Calculated properties

r²SCAN with HSE06 band edges run on α-quartz GeO2 (P3121), W at an interstitial site (remark: a lower state may be missing; an unsure finite-size correction; such peaks were too low in GaN) finished: luminescence band maximum for radiative capture of an electron by the defect with charge +4 = 2.24 eV
RPBE//rev-vdW-DF2 run on the reaction BOC(CH3)(CHC(CH3)(O))* → acac* + B* on Co(0001), acac: acetylacetonate (remark: only an estimate, as no saddle converged) finished: ETS − EIS, with the adsorbed reactant as initial state = 2.00 eV
rev-vdW-DF2//r²SCAN+rVV10 run on (10-14)-oriented NiCl2 surface, ligand transfer Cl* + HI → I* + HCl, which hands I to a top Ni atom (originally bonded to 5 Cl), lateral cell area of 1.44 nm² (remark: r2SCAN+rVV10 missed its lab check on barriers; the saddle may be that of another motion) finished: activation barrier relative to the adsorbed state = 0.86 eV, relative energy of the transition state, with the separated reactants as zero = 0.47 eV, barrier for the reverse step, starting from the adsorbed products = 0.90 eV
r²SCAN-D4//ωB97X-D3(BJ) run on removal of one iodine atom from an isolated ScCl2I molecule to leave ScCl2 (remark: not checked against measurements) finished: energy required to break the bond at T = 0 K = 3.81 eV
transition-state theory on HSE06-D3(BJ)//r²SCAN+rVV10 with a CCSD(T) cluster correction run on otherwise H-covered diamond(111), reaction CH3* → CH2* + H* (decomposition of an adsorbed fragment; the group's H moves to a surface C atom that is two bonds from its site) at two neighbouring top atoms (C-CH3 and bare C), periodic cell with a 0.88 nm² cross section (remark: r2SCAN+rVV10 missed its lab check on barriers) finished: barrier-crossing rate constant at 700 °C expressed as log10(k/s⁻¹) = 6.8, barrier-crossing rate constant at 900 °C expressed as log10(k/s⁻¹) = 7.8, barrier-crossing rate constant at 1100 °C expressed as log10(k/s⁻¹) = 8.6
r²SCAN on r²SCAN+rVV10 geometries run on amorphous SiO2, reaction Si-O + CH3OH → Si-OCH3 + H-O of one molecule with one Si-O bond, at one 1.62 Å bond picked for a low product, with the attacked Si bonded to 4 O, and the leaving O to 2 Si at an angle of 143° to the bond (remark: the same calculation in r2SCAN+rVV10 missed its lab check on reaction energies; a learned potential made the glass) finished: energy of the product minus that of the free molecule plus the empty glass = -0.68 eV
CCSD(T)//ωB97X-D3(BJ) run on gas-phase ion-pair formation e⁻ + BiMe → Bi⁺ + CH3⁻ + e⁻ (remark: not checked against measurements; an atom's spin-orbit lowering may be too small) finished: thermochemical reaction threshold ΔE(0 K) = 8.91 eV
harmonic transition-state theory on r²SCAN+rVV10//rev-vdW-DF2 run on RhCl(CO)2 + AlH3 → AlH3Cl + Rh(CO)2 reaction with all species adsorbed on Al/Rh-terminated RhAl(110) (remark: the same calculation in rev-vdW-DF2 missed its lab check on barriers; further bonds break past the saddle) finished: log10 k_fwd (s⁻¹ per site, unit coverages) at 200 °C = 2.8, log10 k_fwd (s⁻¹ per site, unit coverages) at 300 °C = 4.5, log10 k_fwd (s⁻¹ per site, unit coverages) at 400 °C = 5.7, common logarithm of the rate constant of the back reaction in s⁻¹ per site, at 300 °C and unit coverages = -3.3
r²SCAN+rVV10 run on ScF3(100) at its fivefold site, reaction Sc* + F* + SiI4(g) → ScI* + SiFI3(g) at a top Sc atom (originally bonded to 5 F), lateral cell area of 1.62 nm² (remark: not checked against measurements) finished: reaction energy of the ligand's uptake = -0.57 eV
HSE06 on r²SCAN geometries run on amorphous 1:1:2 indium-gallium-zinc oxide, Ga atom (bonded to 4 O; 2.91 Å from the defect) at interstitial H (charge +1; as a hydroxyl; nearest metals In at 2.5 Å, In at 2.6 Å, Zn at 2.7 Å, In at 2.8 Å and Zn at 2.8 Å) (remark: such values missed their lab check; a learned potential made the glass; the sign means little, as η is near 1) finished: ⁷¹Ga quadrupole coupling constant (C_Q) = 14.0 MHz
LAK ΔSCF on r²SCAN geometries run on amorphous InGaZnO4, O atom (of a hydroxyl; neighbours Ga at 1.83 Å (which has 4 O), Zn at 1.97 Å (4 O); H at 1.003 Å; 1.0 Å from the defect) at interstitial H (charge -1; as a hydroxyl; nearest metals Zn at 2.4 Å, Ga at 2.5 Å, Ga at 2.5 Å, In at 2.7 Å and Zn at 3.2 Å) (remark: a learned potential made the glass; metals trap two of the electrons, and in HSE06 such forms are almost never as stable as charge +1; includes a lasting rearrangement of the glass; without the cell's charged background, about 0.2 eV higher per unit of positive charge) finished: ΔBE(O 1s) relative to the O mean in the defect-free film = 1.13 eV
r²SCAN run on oxygen vacancy in TiN(001)/a-SiO2/TiN(001) stack with 1.7 extra O atoms per nm², interface 2, a-SiO2 side, 3.8 Å from the electrode's surface plane, site bonded to 2 Si, 8.6×10¹³ /cm² (remark: one site in one model) finished: Bader electron transfer from the defect to the electrode = 0.03, shortest distance across the vacancy, Si-Si = 2.36 Å
r²SCAN run on V_O in amorphous Ga-Zn-O (Ga:Zn = 2:1 at. ratio), O-Ga3Zn1 sites, averaged (remark: a learned potential made the glass; not checked against measurements) finished: energy referenced to the average over O sites, charge +2 = -0.37 eV
r²SCAN run on interstitial Ru in amorphous W2C, optimized from starting points in the largest free-volume pockets, avg. over sites (remark: a learned potential made the glass) finished: Ru Bader charge at the local minimum = -0.25 e, volume assigned to ruthenium at rest by Bader partitioning of the charge density = 14.2 Å³, local magnetic moment of Ru in the relaxed position = 0.0 μB, relaxed NN distance around Ru = 2.09 Å
optB88-vdW//rev-vdW-DF2 run on CH3C(CH2)N* → CH3CCH2* + N* on ε-TaN(10-11) (N-terminated) (remark: not checked against measurements) finished: energy change of the surface reaction, each species adsorbed on its own = -0.17 eV
DFT-LDA run on rutile-type TiO2 with 2 P on the Ti sublattice and 2 N on the O sublattice per 8-formula-unit cell, most stable configuration found, cell and ions fully relaxed, C2 symmetry, ideal rutile axes (a ≤ b) (remark: not checked against measurements; the rutile cell is partly reconstructed; undoped rutile TiO2 comes out much too soft; includes local shifts around the defects) finished: mean polar displacement Δ_Ti along a = 0.102 Å, mean polar off-centring of titanium along the b axis = 0.102 Å, site-averaged Ti polar displacement δc = 0.000 Å
r²SCAN+rVV10//rev-vdW-DF2 run on the reaction AlH(CH3)2Cl* + Ti(CH3)Cl2* → Ti(CH3)2Cl2* + AlH(CH3)Cl* on Al-terminated Al3Ti(110) (remark: this method puts whole depositions too far uphill; may include the slab's own magnetism) finished: energy change of the surface reaction, each species adsorbed on its own = -0.27 eV
HSE06 on r²SCAN geometries run on In2O3 (amorphous), In atom (bonded to 6 O; 3.51 Å from the defect) at an O vacancy holding two H (charge 0; as two H on metals; the missing O was bonded to 4 In; nearest metals In at 2.0 Å, In at 2.1 Å, In at 2.9 Å, In at 3.2 Å and In at 3.6 Å) (remark: such values missed their lab check, which had only other elements; a learned potential made the glass; the structure isn't a minimum in HSE06) finished: C_Q(¹¹⁵In) = -200 MHz
HSE06 on r²SCAN geometries run on amorphous In-Ga-Zn oxide (In:Ga:Zn = 3:1:2), O atom (bonded to 3 In; to 4 In without the defect; 2.84 Å from the defect) at an O vacancy (charge +2; the missing O was bonded to 3 In and 1 Zn; nearest metals In at 2.4 Å, In at 2.5 Å, In at 2.6 Å, Zn at 2.8 Å and In at 3.5 Å) (remark: such values missed their lab check; a learned potential made the glass) finished: ¹⁷O C_Q = 3.15 MHz
HSE run on a Zn vacancy with added H near the interface of amorphous Al2O3 on amorphous InGaZn4O7, 2.4 Å into the amorphous InGaZn4O7 from interface 1 (remark: one site in one model; a metastable level; the glass itself may hold the carrier; this method missed its lab check) finished: (0/-1) charge transition level above the a-InGaZn4O7 VBM = 0.89 eV
LAK on r²SCAN geometries run on amorphous indium gallium oxide with an atomic In:Ga ratio of 1:1, Ga atom (neighbours O at 1.82, 1.85 and 1.86 Å; H at 1.60 Å; nearest metal Ga at 3.05 Å; 1.6 Å from the defect) at interstitial H (charge -1; as H on metal; nearest metals Ga at 1.6 Å, In at 1.9 Å, Ga at 2.7 Å, In at 2.9 Å and Ga at 3.0 Å) (remark: such values missed their lab check; a learned potential made the glass; usually not the lowest form at this charge) finished: ⁷¹Ga quadrupole coupling constant (C_Q) = 16.4 MHz, asymmetry ηQ of the quadrupole coupling tensor = 0.21
r²SCAN on r²SCAN+rVV10 geometries run on Cu(111) (clean surface), intact adsorbed HfCl4, surface concentration Γ = 1.14 nm⁻² finished: electron work function (EWF) with adsorbate = 5.21 eV
DFT-LDA run on rutile-phase TiO2 containing 1 Al and 1 Ta in place of Ti atoms per 8 formula units, configuration: lowest energy found, film: (110) pseudomorphic on RuO2, space group: Cm, axes: ideal rutile with a ≤ b, single domain, 0 K, fixed strain (remark: the same calculation in r2SCAN+rVV10 missed its lab check; for one orientation of the dopants; the cell is polar, so this may be a frozen ferroelectric's response; undoped rutile TiO2 comes out much too soft) finished: min. principal dielectric constant (static) = 91.2, principal static dielectric constant ε2 (ε1 ≤ ε2 ≤ ε3) = 109, maximum principal static relative permittivity = 156
r²SCAN run on CoSi (P213), Si on Co's site paired with interstitial Co, lowest such form found finished: defect relaxation volume (128-site supercell) = 20.2 Å³, QTAIM charge of the Si antisite atom = 0.74 e, Q_Bader(Co_i) = -2.20 e
r²SCAN run on amorphous In-Ga-Zn oxide (In:Ga:Zn = 1:3:2), 96 O atoms, defect-free, quenched sample 2 (remark: such values missed their lab check; a learned potential made the glass) finished: ¹⁷O C_Q magnitude averaged over all sites = 4.28 MHz, magnitude of the ¹⁷O quadrupole coupling constant C_Q averaged over the 67 atoms with 3 metal nearest neighbors = 4.93 MHz, magnitude of the ¹⁷O quadrupole coupling constant C_Q averaged over the 29 atoms with 4 metal nearest neighbors = 2.76 MHz
RPBE//rev-vdW-DF2 run on O2/RuSi(110) (CsCl-type, Ru/Si-terminated) (remark: the same calculation in rev-vdW-DF2 missed its lab check) finished: adsorption energy ΔE_ads (exothermic negative) = -0.77 eV, E_form using H2O gas and H2 gas as references = 3.95 eV
rev-vdW-DF2//r²SCAN+rVV10 run on a-TiO2 (4.1 OH/nm²), reaction O-H* + Ru(dmbd)(CO)3 → O-Ru(CO)3(dmbd·H)* (Ru(dmbd)(CO)3 = tricarbonyl(2,3-dimethylbutadiene)ruthenium), lateral cell area: 1.46 nm² (remark: not checked against measurements; one patch of a glass that a learned potential made) finished: E(adsorbed products) − E(separated reactants) = -0.48 eV
ωB97M-V without VV10//ωB97X-D3(BJ) run on gaseous GeF2(NH2)2, name: diaminodifluorogermane finished: permanent dipole moment (PDM) = 2.47 D
rev-vdW-DF2 run on rhombohedral Al4C3 (R-3m) (remark: not checked against measurements) finished: ΔfH at T = 298 K within the harmonic approximation = -0.192 eV per atom
r²SCAN-D4//ωB97X-D3(BJ) run on gas-phase dipolar dissociation e⁻ + ZrCl4(AsH3) → ZrCl4⁻ + AsH3⁺ + e⁻ (remark: not checked against measurements) finished: thermochemical reaction threshold ΔE(0 K) = 8.46 eV
PBE0-D3(BJ)//ωB97X-D3(BJ) run on gas-phase dissociative ionization e⁻ + InH(OMe)2 → In(OMe)2⁺ + H + 2 e⁻ (remark: not checked against measurements) finished: thermochemical reaction threshold ΔE(0 K) = 10.15 eV
PBE0-D3(BJ)/SMD//B3LYP-D4 run on H2PO4⁻-mediated Si–N bond breaking in the Si(NHSiH3)2(OH)-NHSiH3 cluster model of silicon nitride in water, 3 additional explicit water molecules, 1 M etchant, associative mechanism, second alternative to the lowest pathway found (remark: this method missed its lab check; ωB97M-V's Si-N barriers are far below those from measured etch rates) finished: activation free energy at 25 °C (largest rise from the reactants or any earlier minimum) = 65.9 kJ/mol